DFT results

r2SCAN meta-GGA gives BiB₂O₄F in P3₂ a 2p-projected electron count per O site in the occupied bands of 4.9, a centre of gravity of the occupied O 2p states with respect to the top of the valence band of -3.11 eV, a 2p-projected electron count per F site in the occupied bands of 5.6 and a centre of gravity of the occupied F 2p states with respect to the top of the valence band of -3.92 eV.

r2SCAN meta-GGA predicts that YAu₂Sb (yttrium gold antimonide) in I4/mmm has a 4d-projected electron count per Y site in the occupied bands of 2.2, a mean energy of the filled yttrium 4d states measured from the Fermi level of -3.26 eV, a 5d-projected electron count per Au site in the occupied bands of 9.7, a mean energy of the filled gold 5d states measured from the Fermi level of -4.70 eV, a 5s-projected electron count per Sb site in the occupied bands of 1.7 and a mean energy of the filled antimony 5s states measured from the Fermi level of -9.70 eV.

r2SCAN meta-GGA predicts that Ti4IrSb2 in I4/mcm has a 3d-projected electron count per Ti site in the occupied bands of 2.9, a mean energy of the filled titanium 3d states measured from the Fermi level of -1.86 eV, a 5d-projected electron count per Ir site in the occupied bands of 7.9, a mean energy of the filled iridium 5d states measured from the Fermi level of -3.85 eV, a 5s-projected electron count per Sb site in the occupied bands of 1.6 and a mean energy of the filled antimony 5s states measured from the Fermi level of -9.91 eV.

r2SCAN meta-GGA predicts that the Ca-Ir-Ga compound CaIrGa₃ in I4mm has a 5d-projected electron count per Ir site in the occupied bands of 8.2, a mean energy of the filled iridium 5d states measured from the Fermi level of -2.65 eV, a 4s-projected electron count per Ga site in the occupied bands of 1.2, a mean energy of the filled gallium 4s states measured from the Fermi level of -6.54 eV, a 4p-projected electron count per Ga site in the occupied bands of 2.2 and a mean energy of the filled gallium 4p states measured from the Fermi level of -3.38 eV.

r2SCAN meta-GGA predicts that Y₁₀Ga₃Sb₃ (yttrium gallium antimonide) in P6̄2m has a 5s-projected electron count per Sb site in the occupied bands of 1.5, a mean energy of the filled antimony 5s states measured from the Fermi level of -9.97 eV, a 5p-projected electron count per Sb site in the occupied bands of 3.8 and a mean energy of the filled antimony 5p states measured from the Fermi level of -3.19 eV.

r2SCAN meta-GGA gives Zr3Nb3Ru10B4 in Amm2 a 4d-projected electron count per Zr site in the occupied bands of 2.8, a mean energy of the filled zirconium 4d states measured from the Fermi level of -2.71 eV, a 4d-projected electron count per Nb site in the occupied bands of 4.0, a mean energy of the filled niobium 4d states measured from the Fermi level of -2.96 eV, a 4d-projected electron count per Ru site in the occupied bands of 7.2 and a mean energy of the filled ruthenium 4d states measured from the Fermi level of -2.89 eV.

r2SCAN+rVV10 predicts that C₁₈H₁₄N₄O₆Zn in P1̄ has a 3d-projected electron count per Zn site in the occupied bands of 10, a centre of gravity of the occupied Zn 3d states with respect to the top of the valence band of -4.69 eV, a 2p-projected electron count per C site in the occupied bands of 2.6, a centre of gravity of the occupied C 2p states with respect to the top of the valence band of -5.50 eV, a 2p-projected electron count per O site in the occupied bands of 4.7 and a centre of gravity of the occupied O 2p states with respect to the top of the valence band of -4.17 eV.

r2SCAN meta-GGA predicts that the V-Cr-Zn compound V₅Cr₄Zn in P4/mmm has a 3d-projected electron count per V site in the occupied bands of 3.9, a mean energy of the filled vanadium 3d states measured from the Fermi level of -1.60 eV, a 3d-projected electron count per Cr site in the occupied bands of 5.2, a mean energy of the filled chromium 3d states measured from the Fermi level of -1.66 eV, a 3d-projected electron count per Zn site in the occupied bands of 9.9 and a mean energy of the filled zinc 3d states measured from the Fermi level of -7.23 eV.

r2SCAN+rVV10 gives Cs₂Mg₂Po₃ in C2/m a 5p-projected electron count per Cs site in the occupied bands of 6.0, a centre of gravity of the occupied Cs 5p states with respect to the top of the valence band of -9.01 eV, a 6p-projected electron count per Po site in the occupied bands of 5.3 and a centre of gravity of the occupied Po 6p states with respect to the top of the valence band of -1.73 eV.

r2SCAN meta-GGA gives the Ca-Cu-Ga compound CaCu₃Ga₅ in Cmcm a 3d-projected electron count per Cu site in the occupied bands of 9.7, a mean energy of the filled copper 3d states measured from the Fermi level of -3.72 eV, a 4s-projected electron count per Ga site in the occupied bands of 1.2, a mean energy of the filled gallium 4s states measured from the Fermi level of -6.61 eV, a 4p-projected electron count per Ga site in the occupied bands of 2.4 and a mean energy of the filled gallium 4p states measured from the Fermi level of -3.76 eV.

r2SCAN+rVV10 gives C₁₀H₈Cl₂I₂N₂Pt in C2/c a 2p-projected electron count per N site in the occupied bands of 3.4, a centre of gravity of the occupied N 2p states with respect to the top of the valence band of -5.90 eV, a 1s-projected electron count per H site in the occupied bands of 0.7, a centre of gravity of the occupied H 1s states with respect to the top of the valence band of -6.64 eV, a 5d-projected electron count per Pt site in the occupied bands of 8.5 and a centre of gravity of the occupied Pt 5d states with respect to the top of the valence band of -1.73 eV.

r2SCAN meta-GGA predicts that K₂Mg[B₆O₇(OH)₆]₂·4H₂O in P1̄ has a 2p-projected electron count per O site in the occupied bands of 5.0 and a centre of gravity of the occupied O 2p states with respect to the top of the valence band of -3.15 eV.